Simulation summary

Al₂Co (No. 164), pressurized to 2 GPa by GGA-PBEsol → atomic volume 13.1 Å^3/atom
CdS (cadmium(II) sulfide) (No. 194) by HSE06@PBE → calculated energy gap 1.41 eV [measured: CdS (wurtzite, zincblende): band gap 2.42 eV (300 K, direct)]